Calculated properties

[r2SCAN+rVV10] P4/mmm CoPt(101)/Cmcm SrSn(010) stack: work of interfacial separation = 1.82 J/m², shortest distance across the interface = 2.79 Å, contact potential Vc = 3.22 eV
[r2SCAN+rVV10] Ti-terminated Ti₃SiC₂(0001) (312 MAX structure)–Bi(0001) interface: work of separation (WoS) = 1.84 J/m², work of adhesion Wad (at most 2γ_metal) = 0.62 J/m², contact angle (CA) = 0 °, interfacial distance = 2.43 Å
[r2SCAN+rVV10] Fm3̄m LaS(100)/I4/mcm Mo₅Si₃(101) stack: work of interfacial separation = 1.97 J/m², shortest distance across the interface = 2.52 Å, contact potential Vc = -2.53 eV
[r2SCAN+rVV10] P63/mmc C(0001) on Fm-3m MgO(100) (remark: this method failed a lab check: work of separation): work of interfacial separation = 0.38 J/m²
[r2SCAN+rVV10] R3̄ CrI₃(0001)/Fm3̄m Mg₂Ge(111) stack: work of interfacial separation = 0.49 J/m², shortest distance across the interface = 2.86 Å, dipole-induced potential shift at the interface = 1.71 eV
[r2SCAN+rVV10] P2/c ScNbO₄(010)/R3̄m Ge₄As₂Te₇(0001) stack: work of interfacial separation = 0.34 J/m², shortest distance across the interface = 3.11 Å, dipole-induced potential shift at the interface = 0.35 eV
[r2SCAN+rVV10] Pmmn CuTe(001) on F-43m SiGe(110) (remark: this method failed a lab check: work of separation): work of interfacial separation = 0.46 J/m²
[r2SCAN+rVV10] P-4m2 InGaP2(112) [zincblende (110)] on I41/amd TiO2(112): work of interfacial separation = 0.50 J/m², shortest distance across the interface = 1.65 Å, dipole-induced potential shift at the interface = -0.83 eV
[r2SCAN+rVV10] Cmc2₁ WP₂(010)/R3̄m CsICl₂(101̄1) stack (remark: this method failed a lab check: work of separation): work of interfacial separation = 0.96 J/m²
[r2SCAN+rVV10] P6₃/mmc Be(0001)/Pnma ZrPtGe(001) stack: work of interfacial separation = 3.22 J/m², shortest distance across the interface = 2.11 Å, contact potential Vc = 0.65 eV
[r2SCAN+rVV10] C2/m BaBiO3(010) on Pnnm RuSb2(110): work of interfacial separation = 1.66 J/m², shortest distance across the interface = 1.92 Å, dipole-induced potential shift at the interface = 0.38 eV
[r2SCAN+rVV10] P42/mnm IrO2(101) on P4/mmm CoPt(101): work of interfacial separation = 3.13 J/m², shortest distance across the interface = 1.84 Å, contact potential Vc = 0.22 eV
[r2SCAN+rVV10] C2/m Ta2Te3(20-1) on P42/nmc HfO2(100) (remark: this method failed a lab check: work of separation): work of interfacial separation = 0.42 J/m²
[r2SCAN+rVV10] V-terminated V₃Si(111) (A15 structure)–Cr(110) interface: work of separation (WoS) = 4.06 J/m², work of adhesion Wad (at most 2γ_metal) = 4.06 J/m², contact angle (CA) = 73 °, interfacial distance = 1.91 Å
[r2SCAN+rVV10] NiAl(110) on MgF2(101) (rutile structure) (remark: this method failed a lab check: a work of adhesion's change between two substrates): work of separation (WoS) = 0.50 J/m², work of adhesion Wad (at most 2γ_metal) = 0.50 J/m², contact angle (CA) = 139 °
[r2SCAN+rVV10] Fd3̄m La₂Hf₂O₇(110)/R3̄ TiNb₃O₆(101̄1) stack: work of interfacial separation = 1.35 J/m², shortest distance across the interface = 1.74 Å, dipole-induced potential shift at the interface = -1.29 eV
[r2SCAN+rVV10] Fd3̄m YPt₂(111)/I4/mcm FeSn₂(110) stack: work of interfacial separation = 2.92 J/m², shortest distance across the interface = 2.64 Å, contact potential Vc = -0.68 eV
[r2SCAN+rVV10] R3m BaTiO₃(112̄0)/P2₁/c SrNb₂O₆(010) stack: work of interfacial separation = 2.07 J/m², shortest distance across the interface = 1.93 Å, dipole-induced potential shift at the interface = -0.08 eV
[r2SCAN+rVV10] Fddd TiGe₂(111)/R3̄ CaMgC₂O₆(213̄4) stack (remark: this method failed a lab check: work of separation): work of interfacial separation = 0.41 J/m²
[r2SCAN+rVV10] LiCl(110) (rock salt structure)–CuPd(110) interface (remark: this method failed a lab check: a work of adhesion's change between two substrates): work of separation (WoS) = 0.69 J/m², work of adhesion Wad (at most 2γ_metal) = 0.69 J/m², contact angle (CA) = 130 °
[r2SCAN+rVV10] P-6m2 TaN(10-10) on Pmmn CrSBr(001) (remark: this method failed a lab check: work of separation): work of interfacial separation = 0.30 J/m²
[r2SCAN+rVV10] LaGaO₃(100) (orthorhombic perovskite structure)–Ni(111) interface (remark: this method failed a lab check: a work of adhesion's change between two substrates): work of separation (WoS) = 1.60 J/m², work of adhesion Wad (at most 2γ_metal) = 1.60 J/m², contact angle (CA) = 111 °
[r2SCAN+rVV10] F4̄3m AlAs(100)/C2/c Ba₂ZnO₃(001) stack: work of interfacial separation = 1.56 J/m², shortest distance across the interface = 1.72 Å, dipole-induced potential shift at the interface = 2.93 eV
[r2SCAN+rVV10] P3̄m1 PtS₂(0001)/P3̄m1 MgCl₂(0001) stack: work of interfacial separation = 0.25 J/m², shortest distance across the interface = 3.65 Å, dipole-induced potential shift at the interface = 0.19 eV